First-principles data

| formula | space group | system | method | ΔE vs. the undeformed cell [meV per atom] | avg. in-plane stress (+ = tension) [GPa] |
|---|---|---|---|---|---|
| rhombohedral In5GaAlP7 | R3m, #160 | -1.2% biaxial strain in the (0001) plane | PET-OMat-S (machine-learned potential) | 3.211 | -1.734 |